Relaxed structures from a DFT study of interstitial H at the Σ3 (111)[1-10] symmetric tilt grain boundary in diamond-cubic Si

They can include metastable forms and reference structures, such as a clean host or a free molecule. Learned potentials proposed many of the starting structures, and made any amorphous part.

A periodic cell (HSi180, charge +1), relaxed in r2SCAN:
181
Lattice="11.549 0 0 5.7745 10.0017 0 0 0 31.4711" pbc="T T T"
Si 3.85 1.185 1.199
Si 7.699 1.185 1.199
Si 11.55 1.185 1.198
Si 5.774 4.52 1.198
Si 9.625 4.52 1.198
Si 13.475 4.52 1.198
Si 7.7 7.853 1.199
Si 11.55 7.853 1.199
Si 15.399 7.852 1.198
Si 1.926 0.074 1.984
Si 5.775 0.074 1.984
Si 9.625 0.073 1.98
Si 3.85 3.408 1.983
Si 7.699 3.408 1.98
Si 11.55 3.408 1.98
Si 5.775 6.742 1.983
Si 9.625 6.742 1.984
Si 13.475 6.742 1.983
Si 1.925 0.074 4.337
Si 5.775 0.074 4.337
Si 9.625 0.072 4.332
Si 3.85 3.408 4.336
Si 7.699 3.408 4.332
Si 11.551 3.409 4.332
Si 5.775 6.741 4.336
Si 9.625 6.742 4.337
Si 13.475 6.741 4.336
Si 1.925 2.297 5.116
Si 5.775 2.297 5.116
Si 9.625 2.296 5.105
Si 3.85 5.63 5.119
Si 7.7 5.63 5.116
Si 11.55 5.63 5.116
Si 5.774 8.964 5.116
Si 9.625 8.964 5.118
Si 13.475 8.964 5.116
Si 1.924 2.299 7.471
Si 5.776 2.299 7.471
Si 9.625 2.297 7.456
Si 3.85 5.631 7.475
Si 7.699 5.629 7.471
Si 11.551 5.629 7.471
Si 5.773 8.964 7.471
Si 9.625 8.964 7.474
Si 13.477 8.964 7.471
Si 7.704 1.188 8.244
Si 11.545 1.188 8.244
Si 9.625 4.514 8.244
Si 3.85 1.188 8.25
Si 5.775 4.52 8.258
Si 13.474 4.52 8.258
Si 7.698 7.852 8.25
Si 11.552 7.852 8.25
Si 15.399 7.853 8.258
Si 3.85 1.194 10.605
Si 7.715 1.195 10.597
Si 11.534 1.195 10.597
Si 5.775 4.52 10.614
Si 9.624 4.502 10.597
Si 13.473 4.52 10.614
Si 7.692 7.85 10.605
Si 11.556 7.85 10.605
Si 15.399 7.854 10.614
Si 1.911 0.083 11.356
Si 5.788 0.083 11.356
Si 9.624 0.073 11.402
Si 3.85 3.412 11.4
Si 7.698 3.41 11.402
Si 11.551 3.41 11.402
Si 5.772 6.741 11.4
Si 9.624 6.727 11.356
Si 13.477 6.741 11.4
Si 1.863 0.111 13.71
Si 5.835 0.111 13.71
Si 9.623 6.673 13.71
Si 9.623 0.079 13.761
Si 3.849 3.415 13.756
Si 7.702 3.407 13.761
Si 11.545 3.407 13.761
Si 5.769 6.74 13.756
Si 13.478 6.74 13.756
Si 9.623 8.966 14.155
Si 1.929 2.31 14.558
Si 5.769 2.31 14.558
Si 9.624 2.298 14.56
Si 3.849 5.632 14.559
Si 7.686 5.63 14.558
Si 11.561 5.63 14.558
Si 5.766 8.956 14.558
Si 13.481 8.956 14.558
H 9.623 8.967 15.747
Si 1.928 2.311 16.936
Si 5.769 2.311 16.936
Si 9.623 2.298 16.935
Si 3.849 5.632 16.935
Si 7.685 5.63 16.936
Si 11.561 5.63 16.936
Si 5.765 8.956 16.936
Si 13.481 8.956 16.936
Si 9.623 8.966 17.34
Si 9.623 0.079 17.734
Si 3.848 3.415 17.739
Si 7.701 3.408 17.734
Si 11.544 3.408 17.734
Si 5.768 6.741 17.739
Si 13.477 6.741 17.739
Si 1.862 0.111 17.784
Si 5.834 0.111 17.785
Si 9.623 6.673 17.785
Si 1.91 0.083 20.138
Si 5.787 0.084 20.139
Si 9.623 0.074 20.092
Si 3.848 3.413 20.094
Si 7.696 3.41 20.092
Si 11.549 3.411 20.092
Si 5.77 6.742 20.094
Si 9.623 6.728 20.138
Si 13.476 6.742 20.094
Si 3.848 1.195 20.889
Si 7.713 1.196 20.898
Si 11.532 1.196 20.897
Si 5.774 4.521 20.88
Si 9.623 4.503 20.898
Si 13.472 4.521 20.88
Si 7.691 7.851 20.889
Si 11.555 7.851 20.889
Si 15.397 7.855 20.88
Si 3.849 1.189 23.245
Si 5.773 4.521 23.237
Si 13.473 4.521 23.237
Si 7.696 7.853 23.245
Si 11.55 7.853 23.244
Si 15.398 7.854 23.237
Si 7.703 1.189 23.25
Si 11.543 1.189 23.25
Si 9.623 4.515 23.251
Si 1.923 2.3 24.024
Si 5.774 2.3 24.023
Si 9.623 2.298 24.039
Si 3.849 5.632 24.019
Si 7.697 5.63 24.023
Si 11.549 5.63 24.023
Si 5.771 8.966 24.023
Si 9.623 8.966 24.021
Si 13.475 8.966 24.023
Si 1.924 2.298 26.379
Si 5.774 2.298 26.379
Si 9.624 2.297 26.39
Si 3.849 5.631 26.375
Si 7.698 5.631 26.379
Si 11.549 5.631 26.379
Si 5.773 8.965 26.379
Si 9.624 8.965 26.377
Si 13.474 8.965 26.379
Si 1.924 0.075 27.157
Si 5.774 0.075 27.158
Si 9.624 0.073 27.162
Si 3.849 3.409 27.158
Si 7.697 3.409 27.162
Si 11.55 3.409 27.162
Si 5.773 6.742 27.158
Si 9.624 6.743 27.158
Si 13.474 6.742 27.158
Si 1.925 0.074 29.511
Si 5.774 0.074 29.511
Si 9.624 0.073 29.514
Si 3.85 3.408 29.511
Si 7.699 3.409 29.514
Si 11.55 3.409 29.514
Si 5.775 6.742 29.511
Si 9.624 6.742 29.511
Si 13.474 6.742 29.511
Si 3.85 1.185 30.296
Si 7.699 1.185 30.296
Si 11.55 1.185 30.296
Si 5.774 4.52 30.296
Si 9.624 4.52 30.296
Si 13.475 4.52 30.296
Si 7.699 7.853 30.296
Si 11.549 7.853 30.296
Si 15.399 7.852 30.296

A periodic cell (HSi180, charge +1), relaxed in r2SCAN:
181
Lattice="11.549 0 0 5.7745 10.0017 0 0 0 31.4711" pbc="T T T"
Si 3.851 1.124 1.158
Si 7.7 1.123 1.153
Si 11.55 1.124 1.158
Si 5.774 4.459 1.153
Si 9.627 4.459 1.153
Si 13.475 4.459 1.158
Si 7.7 7.792 1.158
Si 11.551 7.792 1.158
Si 15.399 7.792 1.158
Si 1.926 0.013 1.942
Si 5.776 0.013 1.941
Si 9.625 0.013 1.941
Si 3.851 3.348 1.941
Si 7.7 3.347 1.93
Si 11.55 3.348 1.941
Si 5.775 6.68 1.941
Si 9.626 6.68 1.941
Si 13.475 6.681 1.945
Si 1.926 0.013 4.296
Si 5.777 0.014 4.294
Si 9.623 0.014 4.294
Si 3.852 3.349 4.294
Si 7.7 3.347 4.279
Si 11.548 3.349 4.294
Si 5.774 6.679 4.294
Si 9.626 6.679 4.294
Si 13.475 6.681 4.299
Si 1.926 2.239 5.071
Si 5.78 2.239 5.067
Si 9.62 2.239 5.067
Si 3.851 5.57 5.08
Si 7.7 5.564 5.067
Si 11.55 5.57 5.08
Si 5.773 8.903 5.071
Si 9.627 8.903 5.071
Si 13.475 8.904 5.08
Si 1.925 2.245 7.426
Si 5.791 2.246 7.42
Si 9.609 2.246 7.42
Si 3.851 5.57 7.437
Si 7.7 5.553 7.42
Si 11.549 5.57 7.437
Si 5.768 8.9 7.426
Si 9.632 8.9 7.426
Si 13.474 8.905 7.437
Si 3.864 1.133 8.177
Si 7.7 1.123 8.227
Si 11.536 1.133 8.176
Si 5.773 4.46 8.227
Si 9.626 4.46 8.227
Si 13.474 4.462 8.222
Si 7.7 7.778 8.177
Si 11.552 7.792 8.223
Si 15.396 7.791 8.223
Si 3.911 1.159 10.531
Si 11.489 1.16 10.53
Si 7.7 7.723 10.531
Si 7.7 1.128 10.588
Si 5.778 4.457 10.588
Si 9.622 4.457 10.588
Si 13.474 4.465 10.579
Si 11.555 7.789 10.579
Si 15.394 7.79 10.579
Si 1.925 0.013 10.974
Si 5.782 0.002 11.378
Si 9.618 0.002 11.378
Si 7.7 3.348 11.384
Si 3.843 3.359 11.379
Si 11.557 3.359 11.379
Si 5.761 6.682 11.379
Si 9.638 6.681 11.379
Si 13.474 6.681 11.38
H 1.924 0.015 12.561
Si 5.781 0.025 13.736
Si 9.619 0.025 13.736
Si 3.864 3.346 13.737
Si 7.7 3.347 13.739
Si 11.536 3.346 13.736
Si 5.783 6.669 13.737
Si 9.617 6.669 13.737
Si 13.474 6.681 13.735
Si 1.926 0.013 14.143
Si 5.78 2.239 14.542
Si 9.62 2.239 14.542
Si 3.85 5.57 14.53
Si 7.7 5.563 14.543
Si 11.551 5.57 14.53
Si 13.475 8.902 14.53
Si 1.926 2.306 14.588
Si 5.714 8.868 14.588
Si 9.687 8.868 14.587
Si 5.776 2.235 16.918
Si 9.625 2.235 16.918
Si 3.85 5.569 16.91
Si 7.7 5.568 16.919
Si 11.55 5.569 16.91
Si 13.475 8.902 16.91
Si 1.926 2.251 16.96
Si 5.761 8.894 16.96
Si 9.64 8.894 16.959
Si 1.926 0.012 17.717
Si 5.788 0.017 17.717
Si 9.613 0.017 17.717
Si 7.7 3.346 17.707
Si 3.861 3.354 17.717
Si 11.539 3.354 17.717
Si 5.774 6.667 17.717
Si 9.627 6.667 17.717
Si 13.475 6.68 17.7
Si 1.926 0.012 20.072
Si 5.78 0.013 20.069
Si 9.621 0.013 20.069
Si 3.854 3.349 20.07
Si 7.701 3.346 20.063
Si 11.547 3.349 20.07
Si 5.775 6.675 20.069
Si 9.627 6.675 20.069
Si 13.475 6.679 20.056
Si 3.853 1.124 20.845
Si 11.548 1.124 20.845
Si 13.475 4.459 20.844
Si 7.701 7.788 20.845
Si 11.552 7.79 20.844
Si 15.398 7.79 20.844
Si 7.701 1.126 20.852
Si 5.779 4.455 20.852
Si 9.623 4.455 20.852
Si 3.852 1.123 23.201
Si 7.701 1.124 23.206
Si 11.55 1.123 23.201
Si 5.777 4.456 23.206
Si 9.625 4.456 23.206
Si 13.476 4.458 23.2
Si 7.701 7.79 23.201
Si 11.551 7.79 23.2
Si 15.399 7.79 23.2
Si 1.926 2.235 23.98
Si 5.775 2.234 23.985
Si 9.626 2.234 23.985
Si 3.851 5.568 23.983
Si 7.701 5.569 23.985
Si 11.551 5.568 23.983
Si 5.776 8.902 23.98
Si 9.626 8.902 23.98
Si 13.475 8.902 23.983
Si 1.927 2.235 26.335
Si 5.776 2.234 26.339
Si 9.627 2.234 26.339
Si 3.851 5.569 26.337
Si 7.701 5.569 26.339
Si 11.551 5.569 26.337
Si 5.776 8.902 26.335
Si 9.626 8.902 26.335
Si 13.476 8.902 26.337
Si 1.927 0.012 27.116
Si 5.776 0.011 27.117
Si 9.626 0.011 27.117
Si 3.85 3.346 27.117
Si 7.701 3.346 27.117
Si 11.551 3.346 27.117
Si 5.776 6.681 27.117
Si 9.626 6.681 27.117
Si 13.475 6.68 27.118
Si 1.927 0.012 29.47
Si 5.776 0.012 29.47
Si 9.627 0.012 29.47
Si 3.85 3.346 29.47
Si 7.701 3.346 29.47
Si 11.552 3.346 29.47
Si 5.776 6.681 29.47
Si 9.626 6.681 29.47
Si 13.476 6.68 29.471
Si 3.851 1.124 30.255
Si 7.701 1.123 30.252
Si 11.551 1.124 30.255
Si 5.775 4.458 30.252
Si 9.627 4.458 30.252
Si 13.475 4.458 30.255
Si 7.701 7.792 30.255
Si 11.551 7.791 30.256
Si 15.4 7.791 30.255

A periodic cell (HSi180, charge +1), relaxed in r2SCAN:
181
Lattice="11.549 0 0 5.7745 10.0017 0 0 0 31.4711" pbc="T T T"
Si 3.838 1.122 1.179
Si 7.688 1.122 1.179
Si 11.538 1.122 1.178
Si 5.763 4.456 1.181
Si 9.613 4.456 1.179
Si 13.463 4.456 1.178
Si 7.688 7.79 1.179
Si 11.537 7.79 1.179
Si 15.387 7.79 1.178
Si 1.914 0.011 1.964
Si 5.763 0.011 1.965
Si 9.614 0.01 1.963
Si 3.838 3.344 1.965
Si 7.689 3.344 1.966
Si 11.539 3.344 1.963
Si 5.763 6.679 1.965
Si 9.613 6.678 1.965
Si 13.463 6.678 1.964
Si 1.919 0.008 4.319
Si 5.768 0.008 4.319
Si 9.618 0.007 4.316
Si 3.843 3.342 4.319
Si 7.694 3.341 4.321
Si 11.544 3.341 4.316
Si 5.768 6.676 4.319
Si 9.617 6.676 4.319
Si 13.467 6.676 4.318
Si 1.919 2.23 5.1
Si 5.768 2.23 5.101
Si 9.621 2.228 5.097
Si 3.843 5.564 5.1
Si 7.693 5.564 5.101
Si 11.543 5.563 5.098
Si 5.769 8.898 5.1
Si 9.618 8.898 5.101
Si 13.469 8.898 5.098
Si 1.924 2.227 7.456
Si 5.772 2.228 7.458
Si 9.628 2.224 7.452
Si 3.847 5.562 7.456
Si 7.696 5.561 7.458
Si 11.548 5.56 7.454
Si 5.773 8.895 7.457
Si 9.622 8.895 7.457
Si 13.473 8.895 7.454
Si 3.848 1.116 8.241
Si 7.702 1.117 8.231
Si 11.553 1.113 8.243
Si 9.623 4.446 8.231
Si 13.472 4.45 8.239
Si 5.771 4.451 8.241
Si 7.698 7.785 8.241
Si 11.549 7.783 8.234
Si 15.397 7.784 8.239
Si 3.853 1.115 10.598
Si 7.709 1.119 10.585
Si 11.557 1.11 10.603
Si 5.772 4.45 10.598
Si 9.625 4.439 10.585
Si 13.474 4.448 10.595
Si 7.7 7.78 10.598
Si 11.554 7.78 10.589
Si 15.399 7.783 10.595
Si 5.787 0.006 11.357
Si 9.627 0.004 11.376
Si 3.848 3.337 11.382
Si 7.698 3.338 11.376
Si 11.55 3.335 11.377
Si 5.774 6.673 11.381
Si 9.628 6.66 11.357
Si 13.476 6.67 11.379
Si 7.71 10 11.393
Si 5.807 0.014 13.706
Si 9.628 0.011 13.731
Si 3.847 3.34 13.737
Si 7.696 3.339 13.731
Si 11.544 3.331 13.731
Si 9.631 6.638 13.706
Si 5.77 6.672 13.737
Si 13.476 6.67 13.734
Si 1.932 -0.001 13.76
Si 9.667 8.869 14.445
Si 1.92 2.227 14.525
Si 5.771 2.228 14.519
Si 9.617 2.23 14.526
Si 3.848 5.561 14.532
Si 7.696 5.562 14.519
Si 11.555 5.551 14.521
Si 5.771 8.897 14.524
Si 13.486 8.893 14.521
Si 9.93 8.717 16.778
Si 5.757 2.237 16.892
Si 9.598 2.241 16.901
Si 1.889 2.314 16.897
Si 3.843 5.562 16.907
Si 7.679 5.567 16.892
Si 11.556 5.56 16.898
Si 5.685 8.878 16.895
Si 13.482 8.887 16.898
H 8.644 9.491 17.258
Si 5.831 0.033 17.724
Si 9.583 0.029 17.718
Si 3.844 3.346 17.718
Si 7.676 3.349 17.705
Si 11.503 3.365 17.718
Si 9.622 6.61 17.725
Si 5.763 6.67 17.718
Si 13.471 6.673 17.711
Si 1.577 0.205 17.84
Si 1.881 0.029 20.146
Si 5.752 0.007 20.077
Si 9.592 0.014 20.073
Si 3.828 3.357 20.07
Si 7.675 3.351 20.061
Si 11.523 3.361 20.074
Si 5.747 6.68 20.07
Si 9.608 6.689 20.078
Si 13.456 6.681 20.065
Si 3.834 1.139 20.855
Si 7.672 1.132 20.858
Si 11.492 1.147 20.886
Si 5.755 4.46 20.858
Si 9.594 4.463 20.858
Si 13.452 4.463 20.857
Si 7.67 7.784 20.856
Si 11.535 7.79 20.859
Si 15.375 7.794 20.857
Si 3.827 1.127 23.214
Si 7.673 1.129 23.215
Si 11.516 1.134 23.237
Si 5.751 4.462 23.214
Si 9.599 4.465 23.215
Si 13.451 4.462 23.213
Si 7.677 7.796 23.215
Si 11.528 7.795 23.215
Si 15.376 7.795 23.213
Si 1.902 2.241 23.998
Si 5.75 2.24 23.999
Si 9.591 2.245 24.007
Si 3.827 5.573 23.997
Si 7.674 5.574 23.999
Si 11.526 5.572 23.997
Si 5.75 8.906 23.998
Si 9.603 8.906 23.995
Si 13.452 8.908 23.997
Si 1.904 2.239 26.355
Si 5.752 2.239 26.355
Si 9.599 2.241 26.361
Si 3.829 5.572 26.353
Si 7.678 5.574 26.355
Si 11.528 5.572 26.353
Si 5.753 8.906 26.355
Si 9.604 8.906 26.353
Si 13.453 8.906 26.353
Si 1.904 0.016 27.135
Si 5.754 0.016 27.135
Si 9.603 0.016 27.136
Si 3.829 3.35 27.137
Si 7.675 3.352 27.139
Si 11.528 3.35 27.136
Si 5.753 6.684 27.137
Si 9.604 6.684 27.135
Si 13.453 6.684 27.135
Si 1.908 0.014 29.489
Si 5.757 0.014 29.489
Si 9.607 0.014 29.49
Si 3.833 3.348 29.491
Si 7.681 3.349 29.492
Si 11.532 3.348 29.49
Si 5.757 6.682 29.491
Si 9.607 6.682 29.489
Si 13.457 6.682 29.489
Si 3.833 1.125 30.275
Si 7.682 1.125 30.275
Si 11.533 1.125 30.274
Si 5.757 4.46 30.277
Si 9.607 4.459 30.275
Si 13.457 4.459 30.275
Si 7.683 7.793 30.275
Si 11.532 7.793 30.275
Si 15.382 7.793 30.275

A periodic cell (HSi180, charge +1), relaxed in r2SCAN:
181
Lattice="11.549 0 0 5.7745 10.0017 0 0 0 31.4711" pbc="T T T"
Si 3.84 1.119 1.18
Si 7.689 1.119 1.18
Si 11.54 1.119 1.179
Si 5.765 4.453 1.182
Si 9.614 4.453 1.18
Si 13.464 4.454 1.179
Si 7.689 7.787 1.18
Si 11.539 7.787 1.18
Si 15.389 7.787 1.179
Si 1.916 0.008 1.965
Si 5.765 0.008 1.966
Si 9.615 0.007 1.964
Si 3.84 3.342 1.966
Si 7.69 3.342 1.967
Si 11.54 3.342 1.964
Si 5.765 6.676 1.966
Si 9.615 6.676 1.966
Si 13.464 6.676 1.965
Si 1.918 0.006 4.319
Si 5.767 0.007 4.32
Si 9.618 0.005 4.317
Si 3.842 3.34 4.32
Si 7.693 3.34 4.322
Si 11.543 3.34 4.317
Si 5.767 6.674 4.32
Si 9.617 6.674 4.32
Si 13.467 6.674 4.318
Si 1.918 2.228 5.101
Si 5.767 2.229 5.102
Si 9.62 2.227 5.098
Si 3.843 5.563 5.101
Si 7.692 5.563 5.102
Si 11.542 5.562 5.099
Si 5.768 8.896 5.101
Si 9.617 8.897 5.101
Si 13.468 8.896 5.099
Si 1.921 2.227 7.457
Si 5.769 2.228 7.459
Si 9.625 2.224 7.453
Si 3.844 5.561 7.457
Si 7.694 5.561 7.459
Si 11.545 5.56 7.454
Si 5.77 8.894 7.457
Si 9.62 8.895 7.458
Si 13.47 8.895 7.455
Si 3.845 1.115 8.241
Si 7.699 1.117 8.232
Si 11.55 1.113 8.244
Si 9.62 4.446 8.232
Si 13.469 4.449 8.239
Si 5.768 4.451 8.242
Si 7.695 7.784 8.242
Si 11.546 7.783 8.235
Si 15.394 7.784 8.24
Si 3.849 1.115 10.599
Si 7.705 1.119 10.586
Si 11.554 1.11 10.603
Si 9.622 4.439 10.585
Si 13.47 4.448 10.596
Si 5.769 4.45 10.599
Si 7.697 7.78 10.599
Si 11.551 7.78 10.59
Si 15.396 7.783 10.596
Si 5.784 0.006 11.358
Si 9.624 0.004 11.377
Si 3.845 3.338 11.382
Si 7.695 3.338 11.377
Si 11.547 3.334 11.377
Si 5.77 6.673 11.382
Si 9.626 6.66 11.358
Si 13.473 6.67 11.379
Si 7.706 10 11.394
Si 5.805 0.014 13.707
Si 9.626 0.011 13.732
Si 3.845 3.341 13.737
Si 7.694 3.339 13.732
Si 11.542 3.33 13.731
Si 9.629 6.638 13.707
Si 5.768 6.672 13.738
Si 13.474 6.67 13.735
Si 7.705 10.001 13.76
Si 9.666 8.869 14.445
Si 1.919 2.227 14.524
Si 5.769 2.228 14.52
Si 9.616 2.23 14.527
Si 11.554 5.55 14.522
Si 3.847 5.561 14.532
Si 7.694 5.562 14.52
Si 5.77 8.897 14.525
Si 13.484 8.893 14.522
Si 9.931 8.715 16.778
Si 5.759 2.239 16.893
Si 9.598 2.24 16.902
Si 1.894 2.31 16.896
Si 3.845 5.563 16.908
Si 7.681 5.567 16.893
Si 11.559 5.555 16.898
Si 5.681 8.879 16.897
Si 13.476 8.886 16.899
H 8.615 9.449 17.244
Si 5.826 0.035 17.727
Si 9.578 0.028 17.719
Si 3.846 3.346 17.719
Si 7.677 3.35 17.706
Si 11.507 3.359 17.719
Si 9.626 6.607 17.726
Si 5.765 6.67 17.719
Si 13.471 6.671 17.712
Si 1.579 0.202 17.84
Si 1.887 0.025 20.146
Si 5.756 0.005 20.08
Si 9.595 0.012 20.074
Si 7.679 3.349 20.062
Si 3.833 3.354 20.071
Si 11.528 3.357 20.074
Si 5.752 6.677 20.071
Si 9.614 6.686 20.078
Si 13.461 6.678 20.066
Si 3.839 1.137 20.857
Si 7.676 1.13 20.86
Si 11.498 1.144 20.885
Si 5.759 4.457 20.858
Si 9.599 4.46 20.859
Si 13.456 4.46 20.857
Si 7.675 7.78 20.856
Si 11.54 7.787 20.86
Si 15.38 7.792 20.858
Si 3.833 1.123 23.216
Si 7.679 1.125 23.217
Si 11.523 1.129 23.236
Si 5.758 4.458 23.215
Si 9.605 4.46 23.216
Si 13.457 4.458 23.214
Si 7.684 7.792 23.215
Si 11.535 7.791 23.216
Si 15.382 7.791 23.214
Si 1.908 2.237 23.999
Si 5.756 2.237 24
Si 9.598 2.241 24.007
Si 3.833 5.569 23.998
Si 7.681 5.57 24
Si 11.533 5.568 23.998
Si 5.757 8.902 23.999
Si 9.609 8.902 23.997
Si 13.458 8.903 23.998
Si 1.911 2.234 26.355
Si 5.758 2.234 26.356
Si 9.606 2.236 26.361
Si 3.835 5.568 26.354
Si 7.684 5.569 26.356
Si 11.534 5.568 26.354
Si 5.76 8.902 26.355
Si 9.61 8.902 26.354
Si 13.459 8.902 26.354
Si 1.911 0.011 27.136
Si 5.76 0.011 27.136
Si 9.609 0.011 27.137
Si 3.835 3.346 27.137
Si 7.682 3.347 27.14
Si 11.534 3.346 27.137
Si 5.759 6.679 27.138
Si 9.61 6.679 27.136
Si 13.459 6.679 27.136
Si 1.913 0.01 29.49
Si 5.762 0.01 29.491
Si 9.612 0.01 29.491
Si 3.837 3.344 29.491
Si 7.686 3.345 29.493
Si 11.537 3.344 29.491
Si 5.762 6.678 29.491
Si 9.612 6.678 29.491
Si 13.461 6.678 29.49
Si 3.837 1.121 30.276
Si 7.687 1.121 30.276
Si 11.537 1.121 30.275
Si 5.761 4.456 30.278
Si 9.612 4.455 30.276
Si 13.461 4.455 30.276
Si 7.687 7.789 30.276
Si 11.537 7.789 30.276
Si 15.386 7.789 30.276

A periodic cell (Si180), relaxed in r2SCAN:
180
Lattice="11.549 0 0 5.7745 10.0017 0 0 0 31.4711" pbc="T T T"
Si 3.85 1.186 1.198
Si 7.699 1.186 1.198
Si 11.549 1.186 1.198
Si 5.774 4.52 1.198
Si 9.624 4.52 1.198
Si 13.474 4.52 1.198
Si 7.699 7.854 1.198
Si 11.549 7.854 1.198
Si 15.399 7.854 1.198
Si 1.925 0.075 1.987
Si 5.775 0.075 1.987
Si 9.624 0.075 1.986
Si 3.85 3.409 1.986
Si 7.699 3.409 1.986
Si 11.549 3.409 1.986
Si 5.775 6.743 1.986
Si 9.624 6.743 1.987
Si 13.474 6.743 1.986
Si 1.925 0.075 4.342
Si 5.774 0.075 4.342
Si 9.624 0.075 4.342
Si 3.85 3.409 4.342
Si 7.699 3.409 4.342
Si 11.549 3.409 4.342
Si 5.774 6.743 4.342
Si 9.624 6.743 4.342
Si 13.474 6.743 4.342
Si 1.925 2.297 5.127
Si 5.775 2.297 5.127
Si 9.624 2.297 5.126
Si 3.85 5.631 5.127
Si 7.699 5.631 5.127
Si 11.549 5.631 5.127
Si 5.775 8.965 5.127
Si 9.624 8.965 5.127
Si 13.474 8.965 5.127
Si 1.925 2.297 7.484
Si 5.774 2.297 7.484
Si 9.624 2.297 7.484
Si 3.85 5.631 7.484
Si 7.699 5.631 7.484
Si 11.549 5.631 7.484
Si 5.774 8.965 7.484
Si 9.624 8.965 7.485
Si 13.474 8.965 7.484
Si 3.85 1.186 8.27
Si 7.699 1.186 8.27
Si 11.549 1.186 8.27
Si 5.775 4.52 8.27
Si 9.624 4.52 8.27
Si 13.474 4.52 8.27
Si 7.699 7.854 8.27
Si 11.549 7.854 8.27
Si 15.399 7.854 8.27
Si 3.85 1.186 10.627
Si 7.7 1.186 10.627
Si 11.549 1.186 10.627
Si 5.774 4.52 10.628
Si 9.624 4.52 10.627
Si 13.474 4.52 10.628
Si 7.699 7.854 10.627
Si 11.549 7.854 10.627
Si 15.399 7.854 10.628
Si 1.925 0.075 11.412
Si 5.775 0.075 11.412
Si 9.624 0.075 11.413
Si 3.85 3.409 11.413
Si 7.699 3.409 11.413
Si 11.549 3.409 11.413
Si 5.774 6.743 11.413
Si 9.624 6.742 11.412
Si 13.474 6.743 11.413
Si 1.925 0.075 13.767
Si 5.774 0.075 13.767
Si 9.624 0.075 13.768
Si 3.85 3.409 13.768
Si 7.699 3.409 13.768
Si 11.549 3.409 13.768
Si 5.774 6.742 13.768
Si 9.624 6.742 13.767
Si 13.474 6.742 13.768
Si 1.925 2.297 14.557
Si 5.775 2.297 14.557
Si 9.624 2.297 14.557
Si 3.85 5.631 14.557
Si 7.699 5.631 14.557
Si 11.549 5.631 14.557
Si 5.774 8.965 14.557
Si 9.624 8.965 14.557
Si 13.474 8.965 14.557
Si 1.925 2.297 16.933
Si 5.774 2.297 16.933
Si 9.624 2.297 16.933
Si 3.85 5.631 16.933
Si 7.699 5.631 16.933
Si 11.549 5.631 16.933
Si 5.774 8.965 16.933
Si 9.624 8.965 16.933
Si 13.474 8.965 16.933
Si 1.925 0.075 17.723
Si 5.774 0.075 17.723
Si 9.624 0.075 17.722
Si 3.849 3.409 17.722
Si 7.699 3.409 17.722
Si 11.549 3.409 17.722
Si 5.774 6.743 17.722
Si 9.624 6.742 17.723
Si 13.474 6.743 17.722
Si 1.925 0.075 20.078
Si 5.775 0.075 20.078
Si 9.624 0.075 20.078
Si 3.85 3.409 20.077
Si 7.699 3.409 20.078
Si 11.549 3.409 20.078
Si 5.774 6.743 20.077
Si 9.624 6.742 20.078
Si 13.474 6.743 20.077
Si 3.85 1.186 20.863
Si 7.699 1.186 20.863
Si 11.549 1.186 20.863
Si 5.774 4.52 20.863
Si 9.624 4.52 20.863
Si 13.474 4.52 20.863
Si 7.699 7.854 20.863
Si 11.549 7.854 20.863
Si 15.399 7.854 20.863
Si 3.85 1.186 23.22
Si 7.699 1.186 23.221
Si 11.549 1.186 23.221
Si 5.774 4.52 23.22
Si 9.624 4.52 23.221
Si 13.474 4.52 23.22
Si 7.699 7.854 23.22
Si 11.549 7.854 23.22
Si 15.399 7.854 23.22
Si 1.925 2.297 24.006
Si 5.774 2.297 24.006
Si 9.624 2.297 24.006
Si 3.85 5.631 24.006
Si 7.699 5.631 24.006
Si 11.549 5.631 24.006
Si 5.774 8.965 24.006
Si 9.624 8.965 24.006
Si 13.474 8.965 24.006
Si 1.925 2.297 26.363
Si 5.775 2.297 26.363
Si 9.624 2.297 26.364
Si 3.85 5.631 26.363
Si 7.699 5.631 26.363
Si 11.549 5.631 26.363
Si 5.775 8.965 26.363
Si 9.624 8.965 26.363
Si 13.474 8.965 26.363
Si 1.925 0.075 27.148
Si 5.774 0.075 27.148
Si 9.624 0.075 27.148
Si 3.85 3.409 27.148
Si 7.699 3.409 27.148
Si 11.549 3.409 27.148
Si 5.774 6.743 27.148
Si 9.624 6.743 27.148
Si 13.474 6.743 27.148
Si 1.925 0.075 29.504
Si 5.775 0.075 29.504
Si 9.624 0.075 29.504
Si 3.85 3.409 29.504
Si 7.7 3.409 29.504
Si 11.549 3.409 29.504
Si 5.775 6.743 29.504
Si 9.624 6.743 29.504
Si 13.474 6.743 29.504
Si 3.85 1.186 30.292
Si 7.699 1.186 30.293
Si 11.549 1.186 30.293
Si 5.775 4.52 30.293
Si 9.624 4.52 30.293
Si 13.474 4.52 30.293
Si 7.699 7.854 30.292
Si 11.549 7.854 30.292
Si 15.399 7.854 30.293
